r2SCAN+rVV10 run on HF-dosed β-Si3N4(0001) with 6.0 nm⁻² OH and 6.0 nm⁻² NH, at HF coverage 5.3 nm⁻², lateral cell area of 1.50 nm² (remark: a rebuilt layer, which a real surface needn't reach; from a provisional projection; the starting surface has a lower form) finished: bond-averaged H-N ICOHP for added H atoms with N coordination number 1 = -8.99 eV, ICOBI_avg (H–N) for added H with 1 H–N bonds = 0.85
r2SCAN+rVV10 run on a rearranged form of α-cristobalite SiO2(101) with NH2, after adsorbing 0.6 HCl per nm², 1.63 nm² cell (remark: from a provisional projection; the surface is metastable, as it has a lower form) finished: bond-averaged H-N ICOHP for added H atoms with N coordination number 1 = -8.55 eV, ICOBI_avg (H–N) for added H with 1 H–N bonds = 0.85